Computed values

formula & symmetry & case & theory & result \\
\hline
rhombohedral ordered CdS$_{0.8}$Se$_{0.2}$(11$\bar{2}$0) slab & R3m, #160 & slab thickness = 6.3 Å & PBE & average nearest-neighbor distance ⟨d$_{NN}$⟩ 2.520 Å; film thickness measured between the outermost atomic centers 4.775 Å; shortest interatomic contact 2.480 Å \\
θ-Al2Cu & I4/mcm & (101) surface, 5.7 Å film & PBE & average nearest-neighbor distance ⟨d$_{NN}$⟩ 2.491 Å; film thickness measured between the outermost atomic centers 4.265 Å; shortest interatomic contact 2.432 Å \\
titanium(IV) oxide-II(010) slab & - & slab thickness = 8.2 Å & PBEsol & average nearest-neighbor distance ⟨d$_{NN}$⟩ 1.838 Å; film thickness measured between the outermost atomic centers 7.047 Å; shortest interatomic contact 1.800 Å \\
CoNiGe2 & Pmn21 & (100) surface, 3.4 Å film & PBE & average nearest-neighbor distance ⟨d$_{NN}$⟩ 2.315 Å; film thickness measured between the outermost atomic centers 2.346 Å; shortest interatomic contact 2.315 Å \\
1T-HfSe2 & P-3m1 & sheet, 3 layers & PBE+D3(BJ) & average nearest-neighbor distance ⟨d$_{NN}$⟩ 2.668 Å; thickness excluding van der Waals radii 15.34 Å; mean interlayer d-spacing 6.088 Å \\
Cs5RbCl6 & P-3m1 & (10-10) surface, 12.6 Å film & PBEsol & average nearest-neighbor distance ⟨d$_{NN}$⟩ 3.246 Å; film thickness measured between the outermost atomic centers 11.94 Å; shortest interatomic contact 3.088 Å \\
tetragonal Hg2 Mg1(110) slab & I4/mmm, #139 & slab thickness = 8.3 Å & PBE & average nearest-neighbor distance ⟨d$_{NN}$⟩ 2.980 Å; film thickness measured between the outermost atomic centers 5.970 Å; shortest interatomic contact 2.962 Å \\
orthorhombic ordered Mg$_{0.25}$Zn$_{0.75}$O(010) slab & Amm2, #38 & slab thickness = 4.0 Å & PBE & average nearest-neighbor distance ⟨d$_{NN}$⟩ 1.925 Å; film thickness measured between the outermost atomic centers 2.753 Å; shortest interatomic contact 1.882 Å \\